{"formula": "TbMnSb2", "sg": "P4/nmm", "xc": "HSE06 hybrid DFT", "calculated band gap [eV]": 0.00}
{"formula": "TiZrSe₄", "sg": "P2/m", "xc": "r2SCAN+D3(BJ)", "density [g/cm³]": 5.320, "mean distance to the nearest neighbour [Å]": 2.590, "lattice constant a [Å]": 6.083, "lattice constant b [Å]": 3.670, "lattice constant c [Å]": 6.361, "β of the conventional cell [°]": 90.05}
{"formula": "In2Ge2O7", "sg": "Fd-3m", "xc": "r2SCAN meta-GGA", "lattice constant a [Å]": 9.754, "density [g/cm³]": 6.970, "mean distance to the nearest neighbour [Å]": 1.949}
{"formula": "HgCd₄Se₂Te₃", "sg": "R3m", "case": "+1.2% [112̄0] uniaxial strain", "xc": "MACE-MPA-0 (machine-learned potential)", "volume [Å³/atom]": 34.3}